| formula | system | theory | remark | result |
|---|---|---|---|---|
| gaseous AsMe2(OiPr) | name: isopropoxydimethylarsine | binary-encounter-Bethe (BEB) theory on G0W0 levels//ωB97X-D3(BJ) | not checked against measurements | Maxwellian-averaged ionization rate coefficient at an electron temperature of 2 eV 5.5e-16 m³/s; Maxwellian-averaged ionization rate coefficient at an electron temperature of 3 eV 4.3e-15 m³/s; Maxwellian-averaged ionization rate coefficient at an electron temperature of 5 eV 2.8e-14 m³/s; Maxwellian-averaged ionization rate coefficient at an electron temperature of 10 eV 1.5e-13 m³/s |
| LaF3 surface with (0001) orientation | ligand transfer F* + HBr → Br* + HF, which hands Br to a top La atom (originally bonded to 9 F), 1.33 nm² surface cell | r2SCAN+rVV10 | - | ZPE correction to the activation energy from the adsorbed state 0.04 eV; ZPVE correction to the saddle-point energy relative to isolated reactants 0.07 eV; ΔZPE_ads (before reaction) 0.03 eV; reaction ZPE change, ΔZPE_rxn (separated products minus separated reactants) 0.06 eV |
| amorphous GaZnO_x (Ga/Zn = 1/1) | Zn atom (bonded to 4 O; 3.63 Å from the defect) at an O vacancy holding one H (charge -1; as H on metal; the missing O was bonded to 1 Ga and 3 Zn; nearest metals Ga at 1.8 Å, Zn at 2.6 Å, Zn at 2.6 Å, Zn at 2.7 Å and Ga at 2.8 Å) | r²SCAN | not checked against measurements; a learned potential made the glass; metals trap two of the electrons; includes a lasting rearrangement of the glass; without the cell's charged background, about 0.2 eV higher per unit of positive charge; with the core hole its sign may differ | initial-state zinc 1s core-electron binding energy minus its mean value in the film without defects 0.07 eV; initial-state Zn 1s core-level shift (CLS) from the same atom's binding energy in the pristine structure 0.12 eV |
| the reaction chd* → cyclo[CH2CHCHCHCHCH]* + H* on Rh(111) precovered with 11.9 H per nm² | 1.01 nm² cell, chd: 1,3-cyclohexadiene | r2SCAN+rVV10//rev-vdW-DF2 | the same calculation in rev-vdW-DF2 missed its lab check on clean surfaces' barriers; the slab's lower magnetic state isn't used | activation energy from the adsorbed reactant 0.46 eV |